compound & case & method & shortest Pt–Pt bond length [Å] & length of the longest platinum–platinum bond [Å] & shortest surface–adsorbate Pt–C distance [Å] & longest Pt–C bond length to the adsorbate [Å] \\
\hline
uncovered (111) face of platinum & surface Pt atom (bonded to 9 Pt, and to 2 C of the adsorbate; 0.1 Å above the adsorbate-free surface's top heavy atom; one of 2 alike) beside intact adsorbed aniline, 0.94 nm⁻² coverage & r²SCAN+rVV10 & 2.71 & 3.03 & 2.14 & 2.48 \\